Simulation summary

With r2SCAN, we obtain for Pt3Au [Pm-3m, cubic] a volumetric mass density of 20.57 g cm⁻³, an energy relative to competing phases of 49 meV/atom, an E_coh per atom of 5.07 eV/atom and a N(E_F) of 0.85 per eV per atom.
Calculations on Sc2Rh3Ge5 [C2/c, monoclinic] with r2SCAN yield a volumetric mass density of 7.50 g cm⁻³, an energy relative to competing phases of 89 meV/atom, an E_coh per atom of 5.06 eV/atom and a N(E_F) of 0.46 per eV per atom.
With r2SCAN, we obtain for AgMn4Se8 [F-43m, cubic] a volumetric mass density of 5.47 g cm⁻³, an energy relative to competing phases of 16 meV/atom, an E_coh per atom of 3.39 eV/atom and a N(E_F) of 0.40 per eV per atom.
With PBEsol, we obtain for CaLaGe3 [Fmmm, orthorhombic] a volumetric mass density of 5.29 g cm⁻³, an energy relative to competing phases of 42 meV/atom and a N(E_F) of 0.21 per eV per atom.
With r2SCAN+U, we obtain for K2Ni3F8 [C2/m, monoclinic] a volumetric mass density of 3.50 g cm⁻³ and an energy relative to competing phases of 59 meV/atom.
Calculations on La3RhSe2 [I4/mmm, tetragonal] with r2SCAN yield a volumetric mass density of 6.64 g cm⁻³, an energy relative to competing phases of 40 meV/atom, an E_coh per atom of 5.45 eV/atom and a N(E_F) of 0.66 per eV per atom.
Calculations on PdGeTe4 [P2/m] with r2SCAN+rVV10 yield a volumetric mass density of 7.47 g cm⁻³, an energy relative to competing phases of 23 meV/atom, an E_coh per atom of 3.26 eV/atom and a N(E_F) of 0.42 per eV per atom.
Calculations on Cu2ZnGeTe2S2 [P1, triclinic] with r2SCAN+rVV10 yield a volumetric mass density of 5.46 g cm⁻³, an energy relative to competing phases of 54 meV/atom and an E_coh per atom of 3.48 eV/atom.
With r2SCAN+U, we obtain for BaCo3(P2O7)2 [P21/c] a volumetric mass density of 4.13 g cm⁻³ and an energy relative to competing phases of -7 meV/atom.
With r2SCAN, we obtain for Li3Sr3Cd [Imm2, orthorhombic] a volumetric mass density of 2.61 g cm⁻³, an energy relative to competing phases of 31 meV/atom and a N(E_F) of 0.69 per eV per atom.
Calculations on Pr2RhAu [P21/m] with r2SCAN yield a volumetric mass density of 9.66 g cm⁻³, an energy relative to competing phases of -11 meV/atom and a N(E_F) of 0.73 per eV per atom.
With r2SCAN, we obtain for AgAlSiTe4 [I-4] a volumetric mass density of 5.13 g cm⁻³, an energy relative to competing phases of 2 meV/atom and an E_coh per atom of 3.18 eV/atom.